Simulation summary

Within a collision-limit estimate on ωB97M-V//PBE0-D3(BJ), the gas-phase reaction Rh(Me-amd)(cod) → Rh(Me-amd) + cod (Me-amd: N,N'-dimethylacetamidinato, cod: 1,5-cyclooctadiene) (remark: not checked against measurements; unsure, as CCSD(T) disagrees; a ground state's spin is unsure) is found to have a log10 of the upper-bound first-order rate constant (s⁻¹) in the high-pressure limit at 200 °C of -17.2, a log10 of the upper-bound first-order rate constant (s⁻¹) in the high-pressure limit at 300 °C of -10.5 and a log10 of the upper-bound first-order rate constant (s⁻¹) in the high-pressure limit at 400 °C of -5.9.

The reaction Hf(NMe2)4 → C8H23HfN4* + H* (by C-H scission; Hf(NMe2)4 = tetrakis(dimethylamido)hafnium) at a full inhibitor layer of butylamine (bound by BuNH2 → C4H10N* + ½ H2; 6.1 per nm²) on bare Cu(111) (1.48 nm² cell) was studied in r²SCAN+rVV10 (remark: not checked against measurements; a surface atom is drawn up, over an unknown barrier; from a constrained structure, not a true saddle), where its apparent activation energy relative to the separated reactants equals 3.82 eV and its barrier height measured from the adsorbed state equals 4.30 eV.

Within PBEsol, Y2B3C2 (Cmmm) (r2SCAN structure, axes a < c < b) is found to have a ⟨vF⟩ of 5.98 ×10⁵ m/s.

Within HISS, an N vacancy near the interface of SiO2 on Si3N4 (0.3 Å into the amorphous Si3N4 from interface 2, at a site bonded to 3 Si) (remark: one site in one model; the same calculation in HSE06 missed its lab check) is found to have a +1/-1 CTL referenced to the VBM of amorphous Si3N4 of 3.20 eV.

PH3* → PH2* + H* on the Si-terminated Mo3Si(110) surface was studied in rev-vdW-DF2, where its dTS(P-H), breaking bond equals 1.91 Å, its ν‡ (magnitude of the imaginary frequency, fixed slab) equals 394 1/cm, its net adsorbate charge at the transition state from Bader analysis equals -0.39 e and its ZPE correction to the forward barrier equals -0.10 eV.

a free pair of neutral molybdenum and lead atoms (lowest-energy state found, μ > 0 for Pb(δ+) polarity) was studied in scalar-relativistic r²SCAN, where its net electric dipole at a pair distance of 1.5 Å equals -1.43 D, its net electric dipole at a pair distance of 1.6 Å equals -0.43 D, its net electric dipole at a pair distance of 1.8 Å equals -0.86 D, its net electric dipole at a pair distance of 2 Å equals -1.20 D, its net electric dipole at a pair distance of 2.2 Å equals -1.47 D and its net electric dipole at a pair distance of 2.4 Å equals -1.70 D.

Within PBEsol + non-self-consistent spin-orbit coupling on rescaled r²SCAN geometries, a freestanding (100) thin film (t = 0.83 nm) of IrSi (iridium monosilicide) (Pnma, No. 62) (slab of 9 atomic planes cleaved to leave Si 1.00 Å above the underlying Ir plane on each face, conduction along [010] at 300 K) (remark: not checked against measurements) is found to have a conductance per unit width in the ballistic limit of 4.45 G₀/nm, a ballistic conductance per unit cross-sectional area of 0.416 ×10¹⁵ S/m², a per-area ballistic conductance ratio (G/A)/(G/A)_bulk of 0.611 and a σ/σ_bulk in the constant relaxation time approximation with τ = τ_bulk of 0.307.

the reaction H2* → 2 H* on Mo(110) precovered with 10.7 O per nm² (1.12 nm² cell) was studied in harmonic transition-state theory on r²SCAN+rVV10//rev-vdW-DF2 (remark: the same calculation in rev-vdW-DF2 missed its lab check on clean surfaces' barriers; the layer rearranges into a lower form than its reference; the layer has a lower arrangement that the search missed), where its log10 of the reverse reaction rate per site in s⁻¹ at unit coverages and 300 °C equals 5.6.

Within r²SCAN+rVV10, the reaction O(g) → O(surface) on initially bare Rh(100), after adsorbing 13.9 O per nm² (1.15 nm² cell) (remark: this method missed its lab check; a rebuilt layer, which a real surface needn't reach; its electronic state is in doubt) is found to have a mean reaction energy between zero coverage and this coverage of -4.62 eV.

A Sn atom occupying an Al lattice site in zinc-blende aluminum antimonide (q = +1, no scattering by free electrons or holes) was studied in HSE06 (partly with r²SCAN force constants) + T-matrix and Boltzmann transport (remark: the same calculation in r2SCAN missed its lab check on dopants that give free carriers; the defect's scattering is probably a little low), where its defect concentration giving ΔκL/κL,0 = −10% at 300 K equals 6.6e+18 cm⁻³ and its defect concentration giving ΔκL/κL,0 = −50% at 300 K equals 9.4e+19 cm⁻³.

an isolated pair of neutral Kr and I atoms (lowest electronic state found, positive if the I end is positive) was studied in scalar-relativistic r²SCAN, where its net electric dipole at a pair distance of 0.7 Å equals -2.14 D, its net electric dipole at a pair distance of 0.8 Å equals -1.74 D, its net electric dipole at a pair distance of 0.9 Å equals -1.64 D, its net electric dipole at a pair distance of 1 Å equals -1.79 D, its net electric dipole at a pair distance of 1.1 Å equals -1.98 D and its net electric dipole at a pair distance of 1.2 Å equals -2.07 D.

Within harmonic transition-state theory on rev-vdW-DF2, MoO2(NH2)Cl2(ad) → MoO2(NH2)Cl(ad) + Cl(ad) on β-Mo2N(001) (Mo/N-terminated) (remark: this method missed its lab check on barriers) is found to have a decadic logarithm of the forward rate coefficient in s⁻¹ at 200 °C of 11.9, a decadic logarithm of the forward rate coefficient in s⁻¹ at 300 °C of 12.0, a decadic logarithm of the forward rate coefficient in s⁻¹ at 400 °C of 12.2 and a log10 of the reverse reaction rate per site in s⁻¹ at unit coverages and 300 °C of 1.8.